First-principles data

When gaseous AlH(OH2) (name: aquahydridoaluminium) is calculated with G0W0@ωB97X-D3(BJ)//ωB97X-D3(BJ) (remark: not checked against measurements; a structure keeps a stray imaginary mode), the binding energy of the occupied level numbered 2 from the HOMO, degenerate sets counted once is 11.5 eV, the binding energy of the occupied level numbered 3 from the HOMO, degenerate sets counted once is 14.5 eV, the binding energy of the occupied level numbered 4 from the HOMO, degenerate sets counted once is 17.5 eV, the binding energy of the occupied level numbered 5 from the HOMO, degenerate sets counted once is 20.9 eV and the binding energy of the occupied level numbered 6 from the HOMO, degenerate sets counted once is 34.2 eV.
We ran G0W0@ωB97X-D3(BJ)//ωB97X-D3(BJ) on gaseous In(CH2tBu)Cl2 (name: dichloro(neopentyl)indium) (remark: not checked against measurements) and found that its binding energy of the occupied level numbered 2 from the HOMO, degenerate sets counted once is 11.2 eV, its binding energy of the occupied level numbered 3 from the HOMO, degenerate sets counted once is 11.7 eV, its binding energy of the occupied level numbered 4 from the HOMO, degenerate sets counted once is 11.9 eV, its binding energy of the occupied level numbered 5 from the HOMO, degenerate sets counted once is 12.1 eV, its binding energy of the occupied level numbered 6 from the HOMO, degenerate sets counted once is 12.5 eV and its binding energy of the occupied level numbered 7 from the HOMO, degenerate sets counted once is 13.6 eV.
When gaseous GaCl3(NCMe) (name: (acetonitrile)trichlorogallium) is calculated with G0W0@ωB97X-D3(BJ)//ωB97X-D3(BJ) (remark: not checked against measurements), the binding energy of the occupied level numbered 2 from the HOMO, degenerate sets counted once is 11.2 eV, the binding energy of the occupied level numbered 3 from the HOMO, degenerate sets counted once is 11.5 eV, the binding energy of the occupied level numbered 4 from the HOMO, degenerate sets counted once is 12.6 eV, the binding energy of the occupied level numbered 5 from the HOMO, degenerate sets counted once is 14.3 eV, the binding energy of the occupied level numbered 6 from the HOMO, degenerate sets counted once is 14.7 eV and the binding energy of the occupied level numbered 7 from the HOMO, degenerate sets counted once is 17.7 eV.
When gaseous AlH2(nPr) (name: dihydrido(propyl)aluminium) is calculated with G0W0@ωB97X-D3(BJ)//ωB97X-D3(BJ) (remark: not checked against measurements), the binding energy of the occupied level numbered 2 from the HOMO, degenerate sets counted once is 11.1 eV, the binding energy of the occupied level numbered 3 from the HOMO, degenerate sets counted once is 12.3 eV, the binding energy of the occupied level numbered 4 from the HOMO, degenerate sets counted once is 12.3 eV, the binding energy of the occupied level numbered 5 from the HOMO, degenerate sets counted once is 13.1 eV, the binding energy of the occupied level numbered 6 from the HOMO, degenerate sets counted once is 13.9 eV and the binding energy of the occupied level numbered 7 from the HOMO, degenerate sets counted once is 14.1 eV.
We ran G0W0@ωB97X-D3(BJ)//ωB97X-D3(BJ) on gaseous SnH2Me2 (name: dihydridodimethyltin) (remark: not checked against measurements) and found that its binding energy of the occupied level numbered 2 from the HOMO, degenerate sets counted once is 10.8 eV, its binding energy of the occupied level numbered 3 from the HOMO, degenerate sets counted once is 11.3 eV, its binding energy of the occupied level numbered 4 from the HOMO, degenerate sets counted once is 14.2 eV, its binding energy of the occupied level numbered 5 from the HOMO, degenerate sets counted once is 14.4 eV, its binding energy of the occupied level numbered 6 from the HOMO, degenerate sets counted once is 16.1 eV and its binding energy of the occupied level numbered 7 from the HOMO, degenerate sets counted once is 22.3 eV.
When gaseous InMe3(NH3) (name: amminetrimethylindium) is calculated with G0W0@ωB97X-D3(BJ)//ωB97X-D3(BJ) (remark: not checked against measurements), the binding energy of the occupied level numbered 2 from the HOMO, degenerate sets counted once is 11.0 eV, the binding energy of the occupied level numbered 3 from the HOMO, degenerate sets counted once is 13.1 eV, the binding energy of the occupied level numbered 4 from the HOMO, degenerate sets counted once is 13.8 eV, the binding energy of the occupied level numbered 5 from the HOMO, degenerate sets counted once is 18.0 eV, the binding energy of the occupied level numbered 6 from the HOMO, degenerate sets counted once is 20.8 eV and the binding energy of the occupied level numbered 7 from the HOMO, degenerate sets counted once is 22.7 eV.
We ran G0W0@ωB97X-D3(BJ)//ωB97X-D3(BJ) on gaseous Sn(SiH3)4 (name: tetrakis(silyl)tin) (remark: not checked against measurements) and found that its binding energy of the occupied level numbered 2 from the HOMO, degenerate sets counted once is 12.6 eV, its binding energy of the occupied level numbered 3 from the HOMO, degenerate sets counted once is 12.8 eV, its binding energy of the occupied level numbered 4 from the HOMO, degenerate sets counted once is 14.6 eV, its binding energy of the occupied level numbered 5 from the HOMO, degenerate sets counted once is 17.8 eV and its binding energy of the occupied level numbered 6 from the HOMO, degenerate sets counted once is 18.6 eV.
When gaseous GaMe2(GeH3) (name: (germyl)dimethylgallium) is calculated with G0W0@ωB97X-D3(BJ)//ωB97X-D3(BJ) (remark: not checked against measurements), the binding energy of the occupied level numbered 2 from the HOMO, degenerate sets counted once is 10.1 eV, the binding energy of the occupied level numbered 3 from the HOMO, degenerate sets counted once is 11.8 eV, the binding energy of the occupied level numbered 4 from the HOMO, degenerate sets counted once is 13.9 eV, the binding energy of the occupied level numbered 5 from the HOMO, degenerate sets counted once is 14.0 eV, the binding energy of the occupied level numbered 6 from the HOMO, degenerate sets counted once is 17.9 eV and the binding energy of the occupied level numbered 7 from the HOMO, degenerate sets counted once is 21.9 eV.
When gaseous AlH2(OiPr) (name: dihydrido(isopropoxo)aluminium) is calculated with G0W0@ωB97X-D3(BJ)//ωB97X-D3(BJ) (remark: not checked against measurements), the binding energy of the occupied level numbered 2 from the HOMO, degenerate sets counted once is 10.8 eV, the binding energy of the occupied level numbered 3 from the HOMO, degenerate sets counted once is 11.5 eV, the binding energy of the occupied level numbered 4 from the HOMO, degenerate sets counted once is 12.9 eV, the binding energy of the occupied level numbered 5 from the HOMO, degenerate sets counted once is 13.0 eV, the binding energy of the occupied level numbered 6 from the HOMO, degenerate sets counted once is 13.4 eV and the binding energy of the occupied level numbered 7 from the HOMO, degenerate sets counted once is 13.9 eV.
When gaseous InMe2(CF3) (name: dimethyl(trifluoromethyl)indium) is calculated with G0W0@ωB97X-D3(BJ)//ωB97X-D3(BJ) (remark: not checked against measurements), the binding energy of the occupied level numbered 2 from the HOMO, degenerate sets counted once is 10.2 eV, the binding energy of the occupied level numbered 3 from the HOMO, degenerate sets counted once is 13.5 eV, the binding energy of the occupied level numbered 4 from the HOMO, degenerate sets counted once is 14.2 eV, the binding energy of the occupied level numbered 5 from the HOMO, degenerate sets counted once is 14.3 eV, the binding energy of the occupied level numbered 6 from the HOMO, degenerate sets counted once is 14.4 eV and the binding energy of the occupied level numbered 7 from the HOMO, degenerate sets counted once is 14.9 eV.
We ran G0W0@ωB97X-D3(BJ)//ωB97X-D3(BJ) on gaseous MgEtCl (name: chloro(ethyl)magnesium) (remark: not checked against measurements) and found that its binding energy of the occupied level numbered 2 from the HOMO, degenerate sets counted once is 11.3 eV, its binding energy of the occupied level numbered 3 from the HOMO, degenerate sets counted once is 12.4 eV, its binding energy of the occupied level numbered 4 from the HOMO, degenerate sets counted once is 12.5 eV, its binding energy of the occupied level numbered 5 from the HOMO, degenerate sets counted once is 12.8 eV, its binding energy of the occupied level numbered 6 from the HOMO, degenerate sets counted once is 14.5 eV and its binding energy of the occupied level numbered 7 from the HOMO, degenerate sets counted once is 15.1 eV.
We ran G0W0@ωB97X-D3(BJ)//ωB97X-D3(BJ) on gaseous InCl2(NSi2H6) (name: dichloro(disilylamido)indium) (remark: not checked against measurements) and found that its binding energy of the occupied level numbered 2 from the HOMO, degenerate sets counted once is 11.5 eV, its binding energy of the occupied level numbered 3 from the HOMO, degenerate sets counted once is 11.8 eV, its binding energy of the occupied level numbered 4 from the HOMO, degenerate sets counted once is 12.3 eV, its binding energy of the occupied level numbered 5 from the HOMO, degenerate sets counted once is 12.4 eV, its binding energy of the occupied level numbered 6 from the HOMO, degenerate sets counted once is 12.7 eV and its binding energy of the occupied level numbered 7 from the HOMO, degenerate sets counted once is 12.8 eV.
When gaseous Sn(NMe2)2 (name: bis(dimethylamido)tin) is calculated with G0W0@ωB97X-D3(BJ)//ωB97X-D3(BJ) (remark: not checked against measurements), the binding energy of the occupied level numbered 2 from the HOMO, degenerate sets counted once is 8.5 eV, the binding energy of the occupied level numbered 3 from the HOMO, degenerate sets counted once is 8.9 eV, the binding energy of the occupied level numbered 4 from the HOMO, degenerate sets counted once is 11.1 eV, the binding energy of the occupied level numbered 5 from the HOMO, degenerate sets counted once is 12.8 eV, the binding energy of the occupied level numbered 6 from the HOMO, degenerate sets counted once is 13.5 eV and the binding energy of the occupied level numbered 7 from the HOMO, degenerate sets counted once is 14.6 eV.
When gaseous MgCp(SiMe3) (name: (cyclopentadienyl)(trimethylsilyl)magnesium) is calculated with G0W0@ωB97X-D3(BJ)//ωB97X-D3(BJ) (remark: not checked against measurements), the binding energy of the occupied level numbered 2 from the HOMO, degenerate sets counted once is 8.9 eV, the binding energy of the occupied level numbered 3 from the HOMO, degenerate sets counted once is 10.4 eV, the binding energy of the occupied level numbered 4 from the HOMO, degenerate sets counted once is 13.1 eV, the binding energy of the occupied level numbered 5 from the HOMO, degenerate sets counted once is 13.3 eV, the binding energy of the occupied level numbered 6 from the HOMO, degenerate sets counted once is 13.8 eV and the binding energy of the occupied level numbered 7 from the HOMO, degenerate sets counted once is 13.9 eV.
We ran G0W0@ωB97X-D3(BJ)//ωB97X-D3(BJ) on gaseous SnCl(OMe) (name: chloro(methoxo)tin) (remark: not checked against measurements) and found that its binding energy of the occupied level numbered 2 from the HOMO, degenerate sets counted once is 10.6 eV, its binding energy of the occupied level numbered 3 from the HOMO, degenerate sets counted once is 11.0 eV, its binding energy of the occupied level numbered 4 from the HOMO, degenerate sets counted once is 11.5 eV, its binding energy of the occupied level numbered 5 from the HOMO, degenerate sets counted once is 14.0 eV, its binding energy of the occupied level numbered 6 from the HOMO, degenerate sets counted once is 15.2 eV and its binding energy of the occupied level numbered 7 from the HOMO, degenerate sets counted once is 16.6 eV.
When gaseous ZnEt2(SMe2) (name: (dimethyl sulfide)diethylzinc) is calculated with G0W0@ωB97X-D3(BJ)//ωB97X-D3(BJ) (remark: not checked against measurements), the binding energy of the occupied level numbered 2 from the HOMO, degenerate sets counted once is 8.8 eV, the binding energy of the occupied level numbered 3 from the HOMO, degenerate sets counted once is 10.6 eV, the binding energy of the occupied level numbered 4 from the HOMO, degenerate sets counted once is 11.7 eV, the binding energy of the occupied level numbered 5 from the HOMO, degenerate sets counted once is 11.8 eV, the binding energy of the occupied level numbered 6 from the HOMO, degenerate sets counted once is 12.0 eV and the binding energy of the occupied level numbered 7 from the HOMO, degenerate sets counted once is 12.1 eV.